monoclinic iron arsenide (FeAs4) (C2/m), (001) slab, 9.3 Å film | r²SCAN (remark: doubtful: it includes the strain energy of another functional's geometry) | specific surface energy: 1.3 J/m²
Hf4TiC2N3 (Immm), (001) surface, 7.9 Å film | SevenNet-l3i5 (machine-learned potential) | specific surface energy: 3.2 J/m²
La2Pd2Ge (P4/mbm), (100) surface, 11.3 Å film | r²SCAN+D3(BJ)-ATM | specific surface energy: 1.2 J/m²
monoclinic strontium gallium tantalum oxide (SrGaTaO5) (C2/c), (010) slab, 9.2 Å film | r²SCAN | specific surface energy: 2.4 J/m²
tetragonal Ti-Co-Cu compound Ti4CoCu3(100) surface (I4mm), 10.7 Å film | HSE (remark: doubtful: it includes the strain energy of another functional's geometry) | specific surface energy: 1.9 J/m²
hexagonal nickel niobium phosphide (NiNbP2) (P63/mmc), (11-20) slab, 8.4 Å film | r²SCAN | specific surface energy: 2.0 J/m²
rhombohedral Ag-Cu-Al compound Ag3Cu2Al3(11-20) surface (R3m), 4.2 Å film | BEEF-vdW (remark: doubtful: it includes the strain energy of another functional's geometry) | specific surface energy: 1.0 J/m²
CoPtNi3Al3 (P4mm), (110) surface, 10.0 Å film | r²SCAN+rVV10 (remark: doubtful: it includes the strain energy of another functional's geometry) | specific surface energy: 2.3 J/m²